Simulation summary

LaCoZn (#189) was studied in DFT (r2SCAN), where its average QTAIM charge of La equals 1.19 e, its average QTAIM charge of Co equals -0.80 e and its average QTAIM charge of Zn equals -0.39 e. Within r2SCAN+rVV10, C18H22N8O2S2 (P-1) is found to have a me* (DOS) of 3.1 m_e, a Nc at 300 K of 1.4e+20 cm^-3, an energy separation between the two lowest conduction bands of 0.38 eV, a valence-band hole effective mass of 3.4 m_e, a density of states effective mass of holes of 4.7 m_e and an effective DOS Nv (T = 300 K) of 2.6e+20 cm^-3. Within r2SCAN + SOC, Mg2MnN3 (Cmc21) is found to have a m_orb(Mn) for M ∥ c of -0.013 μ_B and an orbital magnetic moment of manganese with spins along [0.03 1 0] of -0.016 μ_B. Within DFT (r2SCAN), CdBe2F6 (#15) is found to have an enthalpy of formation of -3.1 eV per atom.